amorphous SiO2 with 4.1 OH per nm², band of the antisymmetric C-H stretch of CH2 bonded to C and N (2 modes per cell) at the reacting site after the step O-H* + Hf(NEtMe)4 → O-Hf(NEtMe)3* + HNEtMe, 1.5 nm² cell by rev-vdW-DF2 (remark: one small patch, and a learned potential made the glass; the product may have lower forms) → d_avg of the bonds involved in the stretching mode 1.111 Å
otherwise H-covered Si(001)-2×1, band of the Si-Si stretch of SiH3 bonded to Si (mixed with the motion of the slab's own bonds; one mode per cell) at the reacting site after the step Si2H6(g) → SiH3* + SiH3* (at the two atoms of one dimer (bare Si and bare Ge)), 2.4 nm² cell by rev-vdW-DF2 (remark: the product may have lower forms) → d_avg of the bonds involved in the stretching mode 2.358 Å
Ge(110) slab with H atoms on the remaining surface sites, band of the symmetric Si-H stretch of SiH3 bonded to Ge (one mode per cell) at the reacting site after the step SiH4(g) → SiH3* + H* (at two bonded surface atoms (bare Ge and bare Ge)), A_cell = 1.4 nm² by DFT (PBEsol) (remark: the product may have lower forms) → d_avg of the bonds involved in the stretching mode 1.501 Å
pristine Ru(0001), band of the symmetric B-Cl stretch of Cl bonded to B and Ru (mixed with the motion of the slab's own bonds; skeletal bend at Ru bonded to B, Cl and 9 Ru; one mode per cell) at the reacting site after the step BCl3 → BCl2* + Cl*, A_cell = 1.0 nm² by rev-vdW-DF2 (remark: the product may have lower forms) → d_avg of the bonds involved in the stretching mode 1.883 Å
hydroxylated α-Al2O3(0001), with 15.3 bridging OH per nm², band of the antisymmetric Mo-F stretch of F bonded to Mo (mixed with the Mo-O stretch of OH bonded to Mo; bend of OH bonded to two Al; the higher in wavenumber of 2 such; one mode per cell) at the reacting site after the step O-MoF5* + H2O → O-MoF4(OH)* + HF (earlier: MoF6 binds at O-H and loses F as HF), 1.4 nm² cell by DFT (PBEsol) (remark: the product may have lower forms) → d_avg of the bonds involved in the stretching mode 1.874 Å
amorphous HfO2 with 6.7 OH per nm², band of the O-H stretch of OH bonded to two Hf (the 3rd highest in wavenumber of 3 such; one mode per cell), 1.2 nm² cell by DFT (PBEsol) (remark: one small patch, and a learned potential made the glass) → d_avg of the bonds involved in the stretching mode 0.977 Å
(0001) surface of β-Si3N4 bearing 6.0 NH2 and 6.0 NH per square nanometer, band of the antisymmetric N-H stretch of weakly hydrogen-bonded NH2 bonded to Si (9 modes per cell), A_cell = 1.5 nm² by rev-vdW-DF2 → d_avg of the bonds involved in the stretching mode 1.021 Å
H/4H-SiC(000-1) with bilayer steps, band of the Si-H stretch of SiH bonded to three C (one mode per cell) at the reacting site before the step SiH2(g) + H* → SiH3* (at a surface Si atom at a step's edge; with very narrow terraces), A_cell = 2.6 nm² by rev-vdW-DF2 → d_avg of the bonds involved in the stretching mode 1.508 Å